Simulation summary

GdMg11FeSi11O36 [P1]
functional: r²SCAN
G: 110 GPa
elastic modulus (E): 282 GPa